formula; system; method; remark; EB(Hf 4f7/2) − EB(substrate Hf 4f7/2) [eV]
hydroxylated m-HfO₂(-111) termination (per nm²: 2.3 terminal OH, 2.3 μ-OH, 2.3 H₂O); "surface Hf atom (bonded to 6 O; 2.1 Å below the surface's top heavy atom; one of 3 alike)"; PBEsol ΔSCF on r2SCAN+rVV10 geometries; "its lab check passed, but had no case like this; less sure for a transition metal in a compound"; 0.27